Computed values

TiAsCl (P3m1)
functional: r2SCAN+rVV10
formation energy per atom: -1.1 eV per atom

MgSnSSe (R3m)
functional: DFT (LDA)
Voigt–Reuss–Hill shear modulus: 34.16 GPa
isotropic Young's modulus in the Voigt–Reuss–Hill (VRH) scheme: 87.61 GPa
elastic stiffness coefficient c11: 107.3 GPa
elastic stiffness coefficient c12: 41.14 GPa
elastic stiffness coefficient c13: 50.66 GPa

RbInSe (Cmcm)
functional: DFT-PBE
formation energy per atom: -0.5 eV per atom

Sn5S3Se7 (Cm)
functional: PBE+D3(BJ)
volume per atom: 25 Å^3/atom

HfCoNiSi2 (I-4m2), +2.4% isotropic strain within the (001) plane
functional: DFT-PBEsol
volume per atom: 13 Å^3/atom

Zn5S4Te (R-3m)
functional: PET-MAD-S 1.6 (machine-learned potential)
formation energy per atom: -0.6 eV per atom

Sn3GeSi2N8 (Pm), -1% biaxial strain in the (100) plane
functional: DFT-PBE
strain energy per atom: 2.223 meV atom⁻¹
average in-plane stress (tensile positive): -2.447 GPa

B6N5P (R32)
functional: rVV10
elastic stiffness coefficient c13: -0.66 GPa
elastic stiffness coefficient c33: 32.68 GPa
elastic stiffness coefficient c44: 1.84 GPa
Poisson's ratio from the Hill-averaged bulk and shear moduli: 0.245

RbTlO2 (R-3m)
functional: DFT-PBE
theoretical band gap: 1.0 eV

MoReS4 (P-6m2), at 1 GPa
functional: PBE+D3(BJ)
volume per atom: 17 Å^3/atom

PbCdSSe (Pmm2)
functional: DFT-PBE
theoretical minimum direct band gap: 1.346 eV

K2AuSbCl6 (Fm-3m)
functional: DFT-PBE
volume per atom: 31 Å^3/atom